[RPBE//rev-vdW-DF2] dissociation of adsorbed SiHCl3 into SiCl3* and H* on Si-terminated CoSi2(111) bearing 3.4 acetylacetonate per nm², 1.49 nm² cell, acac: acetylacetonate (remark: the layer rearranges into a lower form than its reference; the layer has a lower arrangement that the search missed; counts from the reactant's rearranged layer; the barrier may be too low, as DFT didn't follow the whole path; a lower path may have been missed; the reactant is unbound in this method, so this means little): intrinsic activation energy of the surface step, from the adsorbed reactant = 2.98 eV